Calculated properties

At the LDA level, CH<sub>3</sub>N<sub>3</sub>O<sub>2</sub>S (P-1) (uniaxial [001] strain of +2%) shows a hole mass (harmonic mean over directions) of 5.033 m_e. At the LDA level, Sc<sub>3</sub>CoPt<sub>2</sub> (P4/mmm) (external pressure of 8 GPa) shows a density of states within about 0.2 eV of the Fermi level of 0.647 states/eV per atom. According to r²SCAN, VGaS<sub>2</sub> (R-3m) has a density of states within about 0.2 eV of the Fermi level of 0.505 states/eV per atom and a mean Fermi velocity of 4.464 10⁵ m/s. At the SOGGA level, FeMgSe (P-3m1) shows a net magnetic moment of 0.77 μB per atom. At the HSE06 level, SrEu<sub>4</sub>Ag<sub>5</sub> (P4/mmm) shows a formation energy of -0.25 eV per atom. According to AM05, FeCo<sub>4</sub>Ni<sub>2</sub>Pd (Pm) has a net magnetic moment of 1.38 μB per atom. According to PBEsol, Al<sub>4</sub>CO<sub>4</sub> (aluminium tetraoxycarbide) (Cmc2<sub>1</sub>) (uniaxial [100] strain of -0.5%) has a calculated band gap of 3.78 eV. According to HSE06, InAl<sub>4</sub>NSb<sub>4</sub> (I-4) (external pressure of 1 GPa) has a calculated band gap of 1.05 eV. At the HSE06 level, VO<sub>2</sub> (vanadium(IV) oxide) (Pbcn) shows a largest spin moment on one atom of 1.052 μB. At the PET-OMat-S (machine-learned potential) level, PdCo<sub>3</sub>B<sub>2</sub> (Fmm2) shows a formation energy of -0.11 eV per atom. At the r²SCAN level, Ba2MgHgO4 (P2/m) shows a volume of 23.6 Å³ per atom. According to HSE06+D3(BJ), CBr<sub>4</sub>N<sub>2</sub>S<sub>3</sub> (Pna2<sub>1</sub>) has a calculated smallest direct gap of 2.263 eV. At the HSE06 level, Si (C2/m) (+2.4% biaxial strain in the (010) plane) shows a calculated band gap of 1.16 eV. In the lab, unstrained Si (Fd-3m) shows a band gap of 1.1 eV (bulk). According to TASK, MnAlPb (P4/nmm) has a net magnetic moment of 1.06 μB per atom. At the LDA level, Mg<sub>2</sub>NiAl (P6<sub>3</sub>/mmc) (uniaxial [1-100] strain of -0.75%) shows a density of states within about 0.2 eV of the Fermi level of 0.336 states/eV per atom. At the LDA level, MoCu<sub>4</sub> (I4/m) shows a density of states within about 0.2 eV of the Fermi level of 0.874 states/eV per atom. At the PBEsol level, Mn<sub>2</sub>IrCo<sub>2</sub>PdGa<sub>2</sub> (P-4m2) (external pressure of 8 GPa) shows a reflectance at 589 nm of 52.09 %, a refractive index at 193 nm of 1.538 and an extinction coefficient at 193 nm of 1.771. At the r²SCAN level, Ba<sub>2</sub>LiAg<sub>3</sub>In<sub>4</sub> (P-4m2) shows a reflectance at 589 nm of 63.79 %, a refractive index at 589 nm of 1.699, an extinction coefficient at 589 nm of 3.389, a refractive index at 193 nm of 0.826 and an extinction coefficient at 193 nm of 1.576. According to PBEsol, Pb<sub>2</sub>Cd<sub>3</sub>SnS<sub>6</sub> (P3m1) has an onset of strong absorption (10 per μm) of 1.344 eV, a reflectance at 589 nm of 45.63 %, a refractive index at 589 nm of 4.481, an extinction coefficient at 589 nm of 1.711, a refractive index at 193 nm of 1.234 and an extinction coefficient at 193 nm of 1.685. According to r2SCAN+rVV10, Ti<sub>3</sub>V<sub>2</sub>N<sub>4</sub> (C2/m) (remark: doubtful: it includes the strain energy of another functional's geometry) has a formation energy of -1.70 eV per atom. At the r²SCAN level, Sr<sub>2</sub>Ga<sub>2</sub>Bi (Cmmm) (+1% (001) biaxial strain) shows a lattice constant a of 4.354 Å, a lattice constant b of 15.07 Å, a lattice constant c of 4.543 Å, a density of 5.835 g/cm³, a mean distance to the nearest neighbour of 2.987 Å and a shortest distance from Bi to its first shell of neighbours of 3.164 Å. According to HSE06, BaRh3Sn2 (P6/mmm) (remark: without LO-TO splitting) has a highest zone-center phonon frequency of 239 cm⁻¹. According to LDA+SOC, Ti<sub>2</sub>S<sub>3</sub>Te (P3m1) has a volume of 19.2 Å³ per atom. According to r²SCAN, Pd<sub>3</sub>Cu<sub>2</sub> (R-3m) has a calculated band gap of 0.00 eV. According to rev-vdW-DF2, COTe (R3m) has an elastic constant C33 of 32.92 GPa, an elastic constant C44 of 3.20 GPa and a Poisson's ratio (Hill average) of 0.152. According to HSE06, Pb<sub>3</sub>ZnSTe<sub>3</sub> (R3m) (constrained to the Hg<sub>3</sub>ZnSTe<sub>3</sub> lattice) has a density of states within about 0.2 eV of the Fermi level of 0.070 states/eV per atom. According to r²SCAN, YAu<sub>2</sub>Al<sub>2</sub> (I4/mmm) (remark: doubtful: the k-mesh, or the interpolation on it, may be too coarse) has a lattice constant a of 4.129 Å and a lattice constant c of 11.53 Å. According to SG4, B<sub>4</sub>NP<sub>2</sub>As (P3m1) has a formation energy of -0.12 eV per atom. At the r²SCAN level, Na<sub>2</sub>Sb<sub>2</sub>SeS<sub>3</sub> (C2/m) shows a volume of 23.7 Å³ per atom. At the PET-OMat-S (machine-learned potential) level, LuRhH<sub>6</sub> (R-3m) shows a lowest optical phonon at the zone centre (negative if imaginary) of -49.51 cm⁻¹. At the PBEsol level, ZrV<sub>2</sub>N (Cmmm) (remark: without LO-TO splitting) shows a highest zone-center phonon frequency of 640 cm⁻¹. At the r2SCAN+D3(BJ) level, C<sub>2</sub>N<sub>4</sub>O<sub>4</sub>S<sub>3</sub> (C2/c) (external pressure of 3 GPa) shows a calculated band gap of 1.69 eV.